{"formula": "C on Si's site with added H near the interface of pseudomorphic Si0.75Ge0.25 on Si(001)", "case": "3.4 Å into the Si from interface 1", "xc": "DFT-r2SCAN", "remark": "one site in one model; not checked against measurements", "energy required to remove the H atom to a free neutral atom at fixed defect charge 0 [eV]": 1.76, "H binding energy E_b (free-atom reference, E_F at the Si0.75Ge0.25 VBM, positive = bound) [eV]": 1.76, "binding energy with respect to free atomic hydrogen for a mid-gap Fermi level in Si0.75Ge0.25 (positive means favourable) [eV]": 1.76, "binding energy relative to an isolated H atom with the Fermi level at the conduction band minimum of Si0.75Ge0.25 (positive = bound) [eV]": 1.80}